crystal & space group & case & functional & HSE06 mean hole effective mass m$_h$* [m0] \\
\hline
Tl$_2$BeIn$_4$F$_8$ & P$\bar{4}$n2 & carriers: holes & HSE06 with spin-orbit coupling where it matters, averaged at 300 K & 1.79 \\